Relaxed structures from a DFT study of interstitial N at the 90° Shockley partial in Ge (Fd-3m)

They can include metastable forms and reference structures, such as a clean host or a free molecule. Learned potentials proposed many of the starting structures, and made any amorphous part.

The defect in the dipole's cell (Ge576N, net moment 1 μB), relaxed in r2SCAN:
577
Lattice="19.6782 -19.7375 0.0104 21.9969 19.7375 -0.0297 0 0 16.0607" pbc="T T T"
Ge 20.499 -16.852 0.017
Ge 22.78 -16.012 0.016
Ge 15.711 -13.58 0.01
Ge 22.692 -13.555 0.013
Ge 18.035 -12.745 0.013
Ge 24.972 -12.689 0.01
Ge 11.003 -10.298 0.018
Ge 18.016 -10.276 0.012
Ge 24.951 -10.246 0.008
Ge 20.342 -9.452 0.01
Ge 20.384 -6.989 0.011
Ge 27.282 -6.988 0.002
Ge 15.736 -6.162 0.006
Ge 22.711 -6.159 0.008
Ge 29.591 -6.202 0.024
Ge 8.613 -6.138 0.012
Ge 8.53 -3.662 0.001
Ge 15.843 -3.692 0.007
Ge 22.83 -3.698 0.009
Ge 3.829 -2.872 0.021
Ge 18.218 -2.884 0.008
Ge 25.165 -2.864 0.002
Ge 18.535 -0.432 0.015
Ge 1.142 0.422 0.04
Ge 20.871 0.415 0.001
Ge 35.459 2.811 -0.012
Ge 7.667 2.92 -0.002
Ge 21.151 2.868 0.01
Ge 28.143 2.856 0.014
Ge 14.357 3.015 0.02
Ge 23.494 3.706 0.014
Ge 37.782 3.688 -0.017
Ge 16.661 3.755 0.008
Ge 30.614 6.142 0.039
Ge 16.722 6.19 0.006
Ge 23.606 6.167 0.008
Ge 32.979 6.93 -0.006
Ge 19.027 6.997 0.003
Ge 25.943 6.987 0.014
Ge 19.051 9.444 0.001
Ge 25.979 9.455 0.004
Ge 14.461 10.244 0.01
Ge 21.352 10.279 -0.005
Ge 28.31 10.274 0.012
Ge 14.442 12.676 0.031
Ge 21.319 12.735 -0.011
Ge 28.288 12.75 -0.003
Ge 16.733 13.478 -0.015
Ge 23.621 13.567 -0.011
Ge 23.524 16.026 -0.015
Ge 29.648 -3.76 0.051
Ge 31.947 -2.992 0.118
Ge 3.501 -0.409 0.088
Ge 7.945 0.452 0.077
Ge 30.533 3.662 0.076
Ge 13.928 0.637 0.281
Ge 32.417 -0.645 0.718
Ge 11.607 0.648 1.311
Ge 34.749 -0.628 1.747
Ge 11.04 3 1.845
Ge 12.202 -6.082 1.946
Ge 12.24 -3.577 1.879
Ge 39.316 0.411 1.942
Ge 8.713 7.068 1.94
Ge 17.015 -16.859 2.009
Ge 19.316 -16.019 2.019
Ge 19.221 -13.561 2.017
Ge 26.12 -13.525 2.002
Ge 14.491 -12.801 2.019
Ge 21.527 -12.734 2.016
Ge 14.498 -10.302 2.012
Ge 21.5 -10.276 2.015
Ge 28.377 -10.248 1.985
Ge 16.839 -9.467 2.022
Ge 30.693 -9.502 2.004
Ge 9.836 -9.432 2.029
Ge 23.805 -9.439 2.016
Ge 30.692 -7.085 2.013
Ge 16.88 -6.986 2.025
Ge 23.839 -6.987 2.017
Ge 9.847 -6.922 2.014
Ge 19.228 -6.172 2.021
Ge 26.149 -6.167 2.008
Ge 5.034 -3.68 2.034
Ge 19.341 -3.705 2.026
Ge 26.243 -3.713 2.016
Ge 35.223 -3.019 1.987
Ge 21.693 -2.875 2.016
Ge 28.551 -2.903 2.045
Ge 7.357 -2.822 2.046
Ge 14.687 -2.819 1.993
Ge 21.959 -0.418 2.018
Ge 28.742 -0.434 2.016
Ge 17.502 0.414 2.046
Ge 24.317 0.42 1.99
Ge 4.257 2.89 2.018
Ge 17.721 2.869 2.018
Ge 24.632 2.873 2.024
Ge 34.138 3.523 2.004
Ge 20.04 3.699 2.02
Ge 27.01 3.679 2.038
Ge 6.503 3.771 1.984
Ge 13.27 3.894 2.001
Ge 34.143 6.049 1.997
Ge 20.146 6.156 2.012
Ge 27.109 6.155 2.023
Ge 13.297 6.299 2.01
Ge 15.609 7.023 2.011
Ge 22.463 6.995 2.014
Ge 15.615 9.45 2.013
Ge 22.5 9.457 2.007
Ge 29.496 9.456 2.025
Ge 17.909 10.264 2.009
Ge 24.818 10.288 2.008
Ge 17.875 12.705 2.005
Ge 24.796 12.754 2.002
Ge 20.154 13.555 1.993
Ge 27.115 13.591 2.004
Ge 20.054 16.008 1.982
Ge 22.329 16.851 1.985
Ge 21.983 19.311 1.978
Ge 32.982 -6.3 2.078
Ge 32.971 -3.879 2.122
Ge 15.184 -0.388 2.09
Ge 4.662 0.439 2.097
Ge 31.667 2.767 2.104
Ge 29.465 6.961 2.058
Ge 7.079 -0.352 2.203
Ge 31.032 0.355 2.417
Ge 11.748 -0.357 3.616
Ge 35.785 0.354 3.834
Ge 11.137 -2.764 3.914
Ge 38.182 -0.441 3.924
Ge 9.883 3.854 3.865
Ge 9.87 6.276 3.924
Ge 20.491 -16.852 4.028
Ge 22.774 -16.012 4.031
Ge 15.718 -13.585 4.021
Ge 22.68 -13.561 4.025
Ge 18.04 -12.752 4.025
Ge 24.969 -12.73 4.019
Ge 11.004 -10.299 4.031
Ge 18.019 -10.285 4.024
Ge 24.936 -10.286 4.019
Ge 20.342 -9.462 4.023
Ge 27.229 -9.468 4.001
Ge 13.335 -9.429 4.012
Ge 20.381 -7 4.024
Ge 27.236 -7.041 4.013
Ge 13.356 -6.923 3.989
Ge 29.545 -6.309 4.011
Ge 22.701 -6.167 4.023
Ge 15.72 -6.132 4.031
Ge 8.686 -6.05 4.033
Ge 29.57 -3.903 4.024
Ge 36.336 -3.772 4.024
Ge 15.799 -3.651 4.04
Ge 22.808 -3.71 4.024
Ge 8.675 -3.529 4.026
Ge 3.798 -2.878 4.029
Ge 18.196 -2.868 4.038
Ge 25.128 -2.882 4.021
Ge 3.445 -0.418 4.036
Ge 25.342 -0.424 4.028
Ge 1.1 0.421 4.008
Ge 27.652 0.385 4.015
Ge 35.473 2.822 3.979
Ge 14.293 2.904 3.986
Ge 21.157 2.868 4.03
Ge 7.617 3.018 4.018
Ge 16.609 3.695 4.02
Ge 23.498 3.707 4.029
Ge 37.794 3.683 3.987
Ge 16.703 6.144 4.012
Ge 23.613 6.173 4.021
Ge 32.989 6.928 4.016
Ge 19.01 6.971 4.018
Ge 25.952 7 4.023
Ge 12.159 7.064 4.016
Ge 19.042 9.422 4.01
Ge 12.156 9.481 4.021
Ge 25.996 9.477 4.014
Ge 14.472 10.227 4.028
Ge 21.34 10.27 4.012
Ge 28.332 10.32 4.02
Ge 14.46 12.648 4.049
Ge 21.308 12.729 4.003
Ge 28.336 12.811 4.008
Ge 16.725 13.519 4.012
Ge 23.607 13.561 4.004
Ge 23.502 16.019 3.995
Ge 18.903 16.845 3.989
Ge 31.804 -3.018 4.134
Ge 18.503 -0.415 4.101
Ge 14.044 0.442 4.072
Ge 20.87 0.414 4.06
Ge 28.145 2.822 4.061
Ge 30.585 3.59 4.144
Ge 30.631 6.096 4.08
Ge 8.051 0.631 4.301
Ge 31.215 -0.67 4.667
Ge 10.36 0.639 5.345
Ge 28.935 -0.646 5.804
Ge 10.918 2.981 5.874
Ge 16.997 -16.867 6.034
Ge 19.304 -16.033 6.038
Ge 19.213 -13.571 6.037
Ge 26.116 -13.511 6.042
Ge 14.548 -12.742 6.031
Ge 21.519 -12.745 6.036
Ge 14.527 -10.263 6.018
Ge 21.489 -10.287 6.035
Ge 28.383 -10.261 6.003
Ge 23.793 -9.46 6.027
Ge 30.685 -9.469 6.034
Ge 9.837 -9.437 6.04
Ge 16.861 -9.448 6.03
Ge 16.897 -6.978 6.029
Ge 23.819 -7.011 6.031
Ge 30.684 -7.049 6.039
Ge 9.847 -6.932 6.037
Ge 19.241 -6.168 6.033
Ge 26.125 -6.206 6.023
Ge 12.198 -6.089 6.014
Ge 26.187 -3.769 6.031
Ge 5.015 -3.699 6.026
Ge 19.353 -3.707 6.035
Ge 12.229 -3.586 5.99
Ge 28.489 -3.028 6.011
Ge 21.701 -2.875 6.037
Ge 35.171 -2.925 6.008
Ge 7.319 -2.818 6.019
Ge 34.926 -0.45 5.959
Ge 39.297 0.404 5.967
Ge 4.258 2.902 6.028
Ge 17.704 2.866 6.037
Ge 24.629 2.88 6.041
Ge 13.229 3.737 6.003
Ge 20.033 3.689 6.035
Ge 26.998 3.698 6.044
Ge 34.303 3.665 6.027
Ge 6.51 3.793 6.044
Ge 20.142 6.149 6.026
Ge 34.226 6.143 6.017
Ge 13.264 6.182 6.009
Ge 27.103 6.168 6.034
Ge 8.727 7.044 5.959
Ge 15.58 6.959 6.018
Ge 22.461 6.986 6.027
Ge 29.454 6.986 6.049
Ge 15.608 9.39 6.018
Ge 22.497 9.448 6.019
Ge 29.493 9.471 6.028
Ge 17.899 10.238 6.013
Ge 24.815 10.277 6.021
Ge 17.877 12.683 6.004
Ge 24.788 12.743 6.01
Ge 20.152 13.554 6.007
Ge 27.104 13.576 6.012
Ge 20.065 16.014 5.999
Ge 22.342 16.856 6.005
Ge 22.005 19.318 5.998
Ge 32.988 -6.29 6.054
Ge 32.961 -3.868 6.086
Ge 14.645 -2.817 6.075
Ge 6.798 -0.381 6.124
Ge 21.991 -0.422 6.059
Ge 4.491 0.435 6.061
Ge 17.336 0.422 6.116
Ge 24.32 0.427 6.055
Ge 31.976 2.812 6.115
Ge 14.905 -0.35 6.214
Ge 32.639 0.398 6.273
Ge 10.224 -0.389 7.624
Ge 10.855 -2.8 7.92
Ge 27.965 0.355 7.913
Ge 9.883 3.839 7.915
Ge 20.493 -16.854 8.048
Ge 22.775 -16.016 8.047
Ge 15.724 -13.572 8.048
Ge 22.687 -13.559 8.044
Ge 18.044 -12.741 8.048
Ge 24.967 -12.695 8.041
Ge 11.01 -10.289 8.05
Ge 18.021 -10.272 8.045
Ge 24.944 -10.253 8.038
Ge 13.348 -9.45 8.028
Ge 20.345 -9.451 8.044
Ge 27.245 -9.439 8.012
Ge 13.384 -6.962 8.006
Ge 20.384 -6.987 8.046
Ge 27.268 -7.001 8.029
Ge 15.741 -6.158 8.039
Ge 22.71 -6.161 8.043
Ge 29.575 -6.215 8.046
Ge 8.614 -6.137 8.041
Ge 29.615 -3.776 8.043
Ge 36.342 -3.8 7.983
Ge 8.53 -3.662 8.03
Ge 15.848 -3.688 8.042
Ge 22.821 -3.699 8.049
Ge 3.83 -2.87 8.05
Ge 18.225 -2.88 8.047
Ge 25.153 -2.87 8.04
Ge 25.541 -0.425 7.993
Ge 38.272 -0.448 8.022
Ge 35.928 0.348 8.044
Ge 28.207 2.827 8.005
Ge 35.5 2.81 8.047
Ge 7.664 2.919 8.027
Ge 21.154 2.866 8.047
Ge 30.612 3.621 8.048
Ge 23.496 3.702 8.049
Ge 37.809 3.694 8.03
Ge 16.658 3.756 8.041
Ge 30.644 6.118 8.031
Ge 16.72 6.19 8.037
Ge 23.606 6.165 8.039
Ge 9.859 6.26 7.968
Ge 33 6.943 8.023
Ge 12.158 7.033 8.011
Ge 19.025 6.996 8.03
Ge 25.944 6.984 8.041
Ge 19.051 9.441 8.023
Ge 12.156 9.454 8.017
Ge 25.979 9.454 8.032
Ge 14.475 10.197 8.018
Ge 21.35 10.281 8.024
Ge 28.309 10.279 8.036
Ge 14.467 12.611 8.016
Ge 21.319 12.737 8.015
Ge 28.287 12.754 8.024
Ge 16.73 13.496 7.999
Ge 23.621 13.569 8.018
Ge 23.526 16.027 8.013
Ge 18.907 16.83 8.006
Ge 31.925 -3.036 8.121
Ge 3.496 -0.408 8.108
Ge 18.548 -0.429 8.063
Ge 1.134 0.419 8.055
Ge 20.892 0.412 8.06
Ge 7.942 0.451 8.102
Ge 14.354 3.014 8.052
Ge 13.924 0.636 8.312
Ge 32.407 -0.652 8.458
Ge 11.602 0.647 9.341
Ge 12.239 -3.576 9.91
Ge 11.037 2.999 9.875
Ge 26.117 -13.527 10.034
Ge 14.504 -10.293 10.045
Ge 21.506 -10.271 10.048
Ge 28.371 -10.255 10.017
Ge 30.68 -9.504 10.038
Ge 23.811 -9.432 10.049
Ge 30.679 -7.086 10.043
Ge 9.846 -6.921 10.045
Ge 33.002 -6.421 10.046
Ge 26.162 -6.157 10.041
Ge 12.202 -6.081 9.977
Ge 33.019 -4.041 10.046
Ge 26.261 -3.7 10.049
Ge 35.227 -3.075 10.012
Ge 14.685 -2.818 10.025
Ge 34.593 -0.714 9.957
Ge 24.431 0.407 10.042
Ge 39.393 0.416 10
Ge 4.255 2.889 10.048
Ge 24.662 2.867 10.043
Ge 34.179 3.544 10.042
Ge 27.043 3.658 10.034
Ge 6.501 3.769 10.014
Ge 13.267 3.894 10.032
Ge 27.123 6.141 10.035
Ge 34.158 6.064 10.034
Ge 20.144 6.159 10.041
Ge 13.296 6.298 10.042
Ge 15.608 7.023 10.045
Ge 22.462 6.996 10.042
Ge 8.709 7.062 9.972
Ge 15.615 9.447 10.047
Ge 22.499 9.458 10.035
Ge 29.5 9.45 10.038
Ge 17.909 10.259 10.028
Ge 24.818 10.287 10.036
Ge 17.878 12.697 10.014
Ge 24.795 12.753 10.031
Ge 20.159 13.547 10.023
Ge 27.114 13.589 10.033
Ge 20.064 15.996 10.011
Ge 22.337 16.847 10.017
Ge 22.033 19.31 10.022
Ge 17.032 -16.861 10.059
Ge 19.327 -16.015 10.059
Ge 19.228 -13.557 10.054
Ge 14.502 -12.79 10.054
Ge 21.533 -12.729 10.05
Ge 16.845 -9.46 10.055
Ge 9.838 -9.43 10.057
Ge 16.886 -6.98 10.059
Ge 23.85 -6.979 10.05
Ge 19.235 -6.167 10.058
Ge 5.033 -3.681 10.064
Ge 19.352 -3.7 10.066
Ge 21.709 -2.87 10.062
Ge 28.578 -2.897 10.056
Ge 7.356 -2.822 10.075
Ge 15.181 -0.387 10.123
Ge 22.031 -0.419 10.064
Ge 28.849 -0.44 10.058
Ge 4.662 0.438 10.121
Ge 17.496 0.419 10.081
Ge 31.712 2.825 10.111
Ge 17.718 2.874 10.053
Ge 20.039 3.702 10.051
Ge 29.477 6.953 10.052
Ge 7.079 -0.352 10.229
Ge 31.138 0.419 10.216
Ge 11.742 -0.357 11.645
Ge 32.601 -0.792 11.731
Ge 11.134 -2.765 11.945
Ge 35.918 0.33 11.865
Ge 9.883 3.853 11.896
Ge 13.334 -9.427 12.043
Ge 27.249 -9.437 12.033
Ge 27.275 -6.998 12.046
Ge 13.355 -6.922 12.021
Ge 29.641 -3.792 12.05
Ge 36.363 -3.831 12.032
Ge 31.963 -3.128 12.023
Ge 38.279 -0.448 11.978
Ge 1.14 0.426 12.047
Ge 35.468 2.783 12.031
Ge 14.291 2.905 12.016
Ge 7.616 3.018 12.048
Ge 23.511 3.704 12.046
Ge 37.784 3.677 12.028
Ge 23.618 6.171 12.044
Ge 9.869 6.276 11.955
Ge 32.986 6.935 12.043
Ge 19.008 6.976 12.047
Ge 25.96 6.992 12.04
Ge 12.158 7.066 12.047
Ge 19.039 9.426 12.039
Ge 25.999 9.47 12.038
Ge 21.34 10.267 12.043
Ge 28.336 10.308 12.043
Ge 21.308 12.724 12.035
Ge 28.337 12.803 12.036
Ge 16.74 13.479 12.031
Ge 23.608 13.556 12.035
Ge 23.505 16.013 12.028
Ge 18.917 16.829 12.016
Ge 20.505 -16.847 12.065
Ge 22.786 -16.003 12.066
Ge 15.717 -13.59 12.057
Ge 22.691 -13.549 12.058
Ge 18.04 -12.75 12.06
Ge 24.98 -12.714 12.052
Ge 11.005 -10.294 12.062
Ge 18.023 -10.283 12.057
Ge 24.954 -10.264 12.051
Ge 20.349 -9.455 12.056
Ge 20.395 -6.992 12.058
Ge 22.72 -6.154 12.059
Ge 29.584 -6.228 12.05
Ge 8.684 -6.05 12.063
Ge 15.719 -6.132 12.063
Ge 22.846 -3.696 12.065
Ge 15.798 -3.65 12.071
Ge 8.672 -3.529 12.056
Ge 3.8 -2.882 12.062
Ge 18.196 -2.866 12.069
Ge 25.181 -2.86 12.066
Ge 3.469 -0.419 12.072
Ge 18.51 -0.413 12.125
Ge 25.509 -0.413 12.097
Ge 14.037 0.443 12.101
Ge 20.884 0.415 12.078
Ge 27.892 0.397 12.134
Ge 21.166 2.871 12.054
Ge 28.165 2.855 12.082
Ge 30.559 3.645 12.134
Ge 16.605 3.703 12.054
Ge 30.627 6.13 12.087
Ge 16.698 6.155 12.051
Ge 12.154 9.484 12.051
Ge 14.471 10.23 12.066
Ge 14.459 12.649 12.081
Ge 8.047 0.63 12.333
N 33.072 -0.22 13.441
Ge 10.357 0.639 13.377
Ge 34.874 -0.579 13.87
Ge 10.917 2.981 13.905
Ge 14.507 -10.29 14.047
Ge 28.389 -10.253 14.033
Ge 12.195 -6.089 14.044
Ge 12.225 -3.586 14.02
Ge 35.237 -3.011 14.029
Ge 39.374 0.413 13.999
Ge 34.189 3.569 14.05
Ge 13.229 3.738 14.033
Ge 34.172 6.077 14.044
Ge 13.265 6.182 14.039
Ge 8.73 7.05 13.989
Ge 22.499 9.447 14.048
Ge 17.9 10.232 14.05
Ge 24.819 10.272 14.048
Ge 17.877 12.671 14.041
Ge 24.79 12.738 14.04
Ge 20.153 13.547 14.042
Ge 27.107 13.569 14.042
Ge 20.062 16.004 14.033
Ge 22.341 16.85 14.038
Ge 22.052 19.318 14.035
Ge 17.009 -16.865 14.064
Ge 19.313 -16.023 14.07
Ge 19.222 -13.562 14.068
Ge 26.121 -13.506 14.073
Ge 14.508 -12.782 14.059
Ge 21.53 -12.731 14.067
Ge 21.506 -10.269 14.065
Ge 16.847 -9.464 14.06
Ge 30.687 -9.456 14.062
Ge 9.834 -9.437 14.071
Ge 23.815 -9.431 14.058
Ge 16.89 -6.989 14.057
Ge 23.86 -6.974 14.063
Ge 30.691 -7.032 14.071
Ge 9.844 -6.932 14.068
Ge 32.989 -6.263 14.094
Ge 19.237 -6.174 14.061
Ge 26.177 -6.145 14.057
Ge 32.986 -3.838 14.116
Ge 5.016 -3.704 14.059
Ge 19.355 -3.711 14.061
Ge 26.302 -3.687 14.066
Ge 21.706 -2.873 14.063
Ge 28.643 -2.887 14.077
Ge 7.319 -2.819 14.052
Ge 14.64 -2.817 14.104
Ge 29.195 -0.466 14.093
Ge 22.002 -0.42 14.072
Ge 4.499 0.437 14.101
Ge 17.329 0.423 14.134
Ge 24.338 0.428 14.06
Ge 4.265 2.904 14.061
Ge 17.706 2.867 14.064
Ge 24.63 2.883 14.066
Ge 20.036 3.694 14.058
Ge 26.994 3.707 14.071
Ge 6.515 3.797 14.076
Ge 20.143 6.155 14.055
Ge 27.099 6.174 14.062
Ge 15.574 6.976 14.059
Ge 22.465 6.985 14.053
Ge 29.452 6.983 14.081
Ge 15.598 9.414 14.069
Ge 29.491 9.467 14.06
Ge 6.802 -0.381 14.162
Ge 14.9 -0.349 14.239
Ge 31.764 2.837 14.164
Ge 31.718 0.385 14.57
Ge 10.226 -0.389 15.658
Ge 35.883 0.364 15.913
Ge 9.886 3.842 15.946
Ge 27.253 -9.429 16.042
Ge 13.38 -6.968 16.034
Ge 36.346 -3.832 16.04
Ge 10.855 -2.8 15.951
Ge 25.471 -0.412 16.042
Ge 38.239 -0.443 15.972
Ge 27.852 0.396 15.987
Ge 9.862 6.264 15.998
Ge 12.162 7.036 16.039
Ge 12.158 9.458 16.043
Ge 18.896 16.833 16.033
Ge 13.34 -9.458 16.057
